First-principles data

compound, symmetry, theory, result
C6H18I4N2Pb, P21/c, r2SCAN+rVV10, per-atom electron population of the occupied Pb(6p) states 1.6; normalized first moment of the occupied Pb 6p projected density of states about the VBM -3.20 eV; per-atom electron population of the occupied C(2p) states 3.0; normalized first moment of the occupied C 2p projected density of states about the VBM -5.22 eV; per-atom electron population of the occupied I(5p) states 5.5; normalized first moment of the occupied I 5p projected density of states about the VBM -1.23 eV
C11H16O2S5, P21, r2SCAN+rVV10, per-atom electron population of the occupied S(3p) states 3.9; normalized first moment of the occupied S 3p projected density of states about the VBM -2.79 eV
MnSe2O5, C2/c, r2SCAN+U, per-atom electron population of the occupied Mn(3d) states 5.1; normalized first moment of the occupied Mn 3d projected density of states about the VBM -2.28 eV; per-atom electron population of the occupied Se(4p) states 2.1; normalized first moment of the occupied Se 4p projected density of states about the VBM -5.86 eV; per-atom electron population of the occupied O(2p) states 4.8; normalized first moment of the occupied O 2p projected density of states about the VBM -3.89 eV
Cr3(P2O7)2, P-1, r2SCAN+U, per-atom electron population of the occupied Cr(3d) states 4.1; normalized first moment of the occupied Cr 3d projected density of states about the VBM -3.31 eV; per-atom electron population of the occupied P(3p) states 1.0; normalized first moment of the occupied P 3p projected density of states about the VBM -7.61 eV; per-atom electron population of the occupied O(2p) states 4.9; normalized first moment of the occupied O 2p projected density of states about the VBM -5.44 eV
CsAg2AuTe2, "C2/m, No. 12", r2SCAN+rVV10, per-atom electron population of the occupied Te(5s) states 1.8; normalized first moment of the occupied Te 5s projected density of states about the VBM -11.45 eV; per-atom electron population of the occupied Te(5p) states 4.8; normalized first moment of the occupied Te 5p projected density of states about the VBM -2.68 eV
MnSbO4, "Cmmm, No. 65", r2SCAN+U, per-atom electron population of the occupied O(2p) states 5.1; normalized first moment of the occupied O 2p projected density of states about the VBM -3.27 eV
Ba3Fe2ScO9, "P-3m1, No. 164", r2SCAN+U, per-atom electron population of the occupied Ba(5p) states 5.9; occupied Ba 5p band center relative to the Fermi level -9.94 eV; per-atom electron population of the occupied Fe(3d) states 5.6; occupied Fe 3d band center relative to the Fermi level -5.59 eV; per-atom electron population of the occupied Sc(3d) states 1.3; occupied Sc 3d band center relative to the Fermi level -2.59 eV
TlMgF5, "C2/c, No. 15", r2SCAN meta-GGA, per-atom electron population of the occupied Tl(6s) states 0.6; normalized first moment of the occupied Tl 6s projected density of states about the VBM -4.39 eV; per-atom electron population of the occupied Tl(6p) states 0.5; normalized first moment of the occupied Tl 6p projected density of states about the VBM -2.17 eV; per-atom electron population of the occupied F(2p) states 5.7; normalized first moment of the occupied F 2p projected density of states about the VBM -1.21 eV
Sc2CoIn, P4/mmm, r2SCAN meta-GGA, per-atom electron population of the occupied Sc(3d) states 1.9; occupied Sc 3d band center relative to the Fermi level -1.81 eV; per-atom electron population of the occupied Co(3d) states 7.8; occupied Co 3d band center relative to the Fermi level -2.24 eV; per-atom electron population of the occupied In(5s) states 1.2; occupied In 5s band center relative to the Fermi level -5.96 eV
Y4RuPt, "C2/c, No. 15", r2SCAN meta-GGA, per-atom electron population of the occupied Y(4d) states 2.0; occupied Y 4d band center relative to the Fermi level -1.97 eV; per-atom electron population of the occupied Ru(4d) states 7.5; occupied Ru 4d band center relative to the Fermi level -2.17 eV; per-atom electron population of the occupied Pt(5d) states 9.0; occupied Pt 5d band center relative to the Fermi level -3.74 eV
SnV3O9, Cc, r2SCAN+U, per-atom electron population of the occupied Sn(5s) states 0.5; normalized first moment of the occupied Sn 5s projected density of states about the VBM -8.58 eV; per-atom electron population of the occupied Sn(5p) states 0.8; normalized first moment of the occupied Sn 5p projected density of states about the VBM -6.28 eV; per-atom electron population of the occupied V(3d) states 2.9; normalized first moment of the occupied V 3d projected density of states about the VBM -5.16 eV
HgMnIO6, "C2, No. 5", r2SCAN meta-GGA, per-atom electron population of the occupied Hg(5d) states 9.9; occupied Hg 5d band center relative to the Fermi level -6.07 eV; per-atom electron population of the occupied Mn(3d) states 4.9; occupied Mn 3d band center relative to the Fermi level -3.47 eV; per-atom electron population of the occupied I(5p) states 1.4; occupied I 5p band center relative to the Fermi level -7.98 eV
Na14Zn2S9, "P-3, No. 147", r2SCAN meta-GGA, per-atom electron population of the occupied Zn(3d) states 10; normalized first moment of the occupied Zn 3d projected density of states about the VBM -5.28 eV; per-atom electron population of the occupied S(3p) states 5.4; normalized first moment of the occupied S 3p projected density of states about the VBM -0.87 eV
Sc6RhAu5, Cmmm, r2SCAN meta-GGA, per-atom electron population of the occupied Sc(3d) states 1.8; occupied Sc 3d band center relative to the Fermi level -2.47 eV; per-atom electron population of the occupied Rh(4d) states 8.5; occupied Rh 4d band center relative to the Fermi level -2.51 eV; per-atom electron population of the occupied Au(5d) states 9.6; occupied Au 5d band center relative to the Fermi level -5.28 eV
MgCdS2, C2/m, r2SCAN meta-GGA, per-atom electron population of the occupied Cd(4d) states 10; normalized first moment of the occupied Cd 4d projected density of states about the VBM -7.54 eV; per-atom electron population of the occupied S(3p) states 5.4; normalized first moment of the occupied S 3p projected density of states about the VBM -1.88 eV
Fr2ZnGe, "Cmcm, No. 63", r2SCAN meta-GGA, per-atom electron population of the occupied Zn(3d) states 10; normalized first moment of the occupied Zn 3d projected density of states about the VBM -7.12 eV; per-atom electron population of the occupied Ge(4s) states 1.7; normalized first moment of the occupied Ge 4s projected density of states about the VBM -7.53 eV; per-atom electron population of the occupied Ge(4p) states 4.1; normalized first moment of the occupied Ge 4p projected density of states about the VBM -1.27 eV
Pa4PuO10, "R-3m, No. 166", r2SCAN meta-GGA, per-atom electron population of the occupied Pa(6d) states 1.4; occupied Pa 6d band center relative to the Fermi level -6.95 eV; per-atom electron population of the occupied Pa(5f) states 1.7; occupied Pa 5f band center relative to the Fermi level -3.40 eV; per-atom electron population of the occupied Pu(6d) states 1.1; occupied Pu 6d band center relative to the Fermi level -6.00 eV
Ba2CuO2Se, "P4/mmm, No. 123", r2SCAN meta-GGA, per-atom electron population of the occupied Ba(5p) states 5.9; occupied Ba 5p band center relative to the Fermi level -11.74 eV; per-atom electron population of the occupied Cu(3d) states 9.3; occupied Cu 3d band center relative to the Fermi level -2.82 eV; per-atom electron population of the occupied O(2p) states 5.2; occupied O 2p band center relative to the Fermi level -2.68 eV
Y2Hf4In3N3, "C2/c, No. 15", r2SCAN meta-GGA, per-atom electron population of the occupied In(5p) states 2.3; occupied In 5p band center relative to the Fermi level -2.98 eV; per-atom electron population of the occupied N(2p) states 4.0; occupied N 2p band center relative to the Fermi level -5.30 eV
Ba6Rh5O16, Cmce, r2SCAN meta-GGA, per-atom electron population of the occupied Ba(5p) states 5.9; occupied Ba 5p band center relative to the Fermi level -11.79 eV; per-atom electron population of the occupied Rh(4d) states 7.0; occupied Rh 4d band center relative to the Fermi level -3.82 eV; per-atom electron population of the occupied O(2p) states 5.0; occupied O 2p band center relative to the Fermi level -3.37 eV
MgIn3, "Pm-3m, No. 221", r2SCAN meta-GGA, per-atom electron population of the occupied In(5s) states 1.3; occupied In 5s band center relative to the Fermi level -4.96 eV; per-atom electron population of the occupied In(5p) states 2.1; occupied In 5p band center relative to the Fermi level -3.44 eV
Er-124 (Ba2ErCu4O8), -, r2SCAN meta-GGA, per-atom electron population of the occupied O(2p) states 5.1; occupied O 2p band center relative to the Fermi level -3.21 eV
Ca3Al2Ge2, Immm, r2SCAN meta-GGA, per-atom electron population of the occupied Al(3p) states 2.6; occupied Al 3p band center relative to the Fermi level -2.86 eV; per-atom electron population of the occupied Ge(4s) states 1.5; occupied Ge 4s band center relative to the Fermi level -8.61 eV; per-atom electron population of the occupied Ge(4p) states 3.8; occupied Ge 4p band center relative to the Fermi level -2.28 eV
C4H12N12Na2O6, "C2/m, No. 12", r2SCAN+rVV10, per-atom electron population of the occupied C(2p) states 2.2; normalized first moment of the occupied C 2p projected density of states about the VBM -5.90 eV; per-atom electron population of the occupied O(2p) states 5.1; normalized first moment of the occupied O 2p projected density of states about the VBM -3.43 eV; per-atom electron population of the occupied N(2p) states 3.2; normalized first moment of the occupied N 2p projected density of states about the VBM -3.87 eV